Simulation summary

Calculations on Al on In's site near the interface of amorphous Al2O3 on bixbyite In2O3(001) (6.6 Å into the bixbyite In2O3 from interface 1) with HISS (remark: one site in one model; a metastable level in HSE06; involves a charge at which the stack's own anions bond to each other; the same calculation in HSE06 missed its lab check) yield an ε(+2/+1) above E_V of bixbyite In2O3 of 2.02 eV.